Simulation summary

zinc sulfide ZnS in F-43m, no. 216, (110) APB, with in-plane displacement from the ideal configuration, biaxial strain ε_∥ = +2%, fault repeat distance 30 Å by r2SCAN (remark: not checked against measurements) -> computed band-gap shrinkage 1.391 eV, VBM shift relative to the perfect crystal 1.105 eV, CBM shift relative to the perfect crystal -0.285 eV
aluminum arsenide AlAs in F-43m, no. 216, (110) APB, after in-plane rigid-body translation from the ideal structure, repeat period 30 Å by r2SCAN (remark: not checked against measurements) -> computed band-gap shrinkage 0.582 eV, VBM shift relative to the perfect crystal 0.495 eV, CBM shift relative to the perfect crystal -0.087 eV
zinc oxide ZnO in P63mc, no. 186, I3 stacking fault, also called T2, on the (0001) plane, periodic images 52 Å apart by r2SCAN (remark: not checked against measurements) -> computed band-gap shrinkage 0.051 eV, VBM shift relative to the perfect crystal 0.029 eV, CBM shift relative to the perfect crystal -0.021 eV
SiC in F-43m, antiphase boundary on (110), after sliding sideways from the ideal structure, under 3% compressive strain along the plane's normal, counting the work against that constant stress, repeated every 28 Å by r2SCAN (remark: not checked against measurements; a shift away from the gap comes only from the repetition; not converged with the faults' spacing) -> computed band-gap shrinkage 0.794 eV, VBM shift relative to the perfect crystal 0.828 eV, CBM shift relative to the perfect crystal 0.034 eV
gallium phosphide GaP in F-43m, no. 216, (110) APB, after in-plane rigid-body translation from the ideal structure, repeat period 29 Å by HSE06 on r2SCAN geometries (remark: not checked against measurements) -> computed band-gap shrinkage 0.560 eV, VBM shift relative to the perfect crystal 0.434 eV, CBM shift relative to the perfect crystal -0.126 eV, computed reference band gap, defect-free bulk 2.258 eV
InP in P63mc, inversion domain boundary of Holt's type on (10-10), after sliding sideways from the ideal structure, repeated every 29 Å by r2SCAN (remark: not checked against measurements) -> computed band-gap shrinkage 0.336 eV, VBM shift relative to the perfect crystal 0.268 eV, CBM shift relative to the perfect crystal -0.068 eV
indium arsenide InAs in F-43m, no. 216, (110) APB, after in-plane rigid-body translation from the ideal structure, 3% tensile strain normal to the plane, including work against the constant stress, fault spacing 31 Å by HSE06 on r2SCAN geometries (remark: not checked against measurements; the cell has little or no gap; a shift away from the gap comes only from the repetition; the bands overlap) -> computed band-gap shrinkage 0.128 eV, VBM shift relative to the perfect crystal 0.209 eV, CBM shift relative to the perfect crystal 0.081 eV
magnesium oxide MgO in Fm-3m, no. 225, (111) coherent twin boundary with a cation twin plane, periodic images 30 Å apart by TASK on r2SCAN geometries (remark: not checked against measurements) -> computed band-gap shrinkage 0.623 eV, VBM shift relative to the perfect crystal 0.017 eV, CBM shift relative to the perfect crystal -0.606 eV
aluminum antimonide AlSb in F-43m, no. 216, (110) APB, 2% biaxial tensile strain in the plane, periodic repeat of 30 Å by TASK on r2SCAN geometries (remark: not checked against measurements) -> computed band-gap shrinkage 0.437 eV, VBM shift relative to the perfect crystal 0.322 eV, CBM shift relative to the perfect crystal -0.115 eV
lead telluride PbTe in Fm-3m, no. 225, (111) coherent twin boundary with a cation twin plane, periodic images 30 Å apart by r2SCAN (remark: not checked against measurements; a shift away from the gap comes only from the repetition) -> computed band-gap shrinkage 0.049 eV, VBM shift relative to the perfect crystal -0.032 eV, CBM shift relative to the perfect crystal -0.080 eV
AlP in F-43m, twin lamella three spacings thick on (111), both faces together, repeated every 57 Å by HSE06 on r2SCAN geometries (remark: not checked against measurements; a shift away from the gap comes only from the repetition) -> computed band-gap shrinkage -0.015 eV, VBM shift relative to the perfect crystal 0.021 eV, CBM shift relative to the perfect crystal 0.036 eV
GaAs in F-43m, extrinsic stacking fault on (111), repeated every 52 Å by HSE06 on r2SCAN geometries (remark: a shift away from the gap comes only from the repetition; may be wrong, to judge by measurements) -> computed band-gap shrinkage 0.007 eV, VBM shift relative to the perfect crystal 0.018 eV, CBM shift relative to the perfect crystal 0.011 eV
cadmium telluride CdTe in F-43m, no. 216, (111) extrinsic stacking fault, periodic images 49 Å apart by r2SCAN (remark: not checked against measurements; a shift away from the gap comes only from the repetition) -> computed band-gap shrinkage -0.005 eV, VBM shift relative to the perfect crystal 0.004 eV, CBM shift relative to the perfect crystal 0.008 eV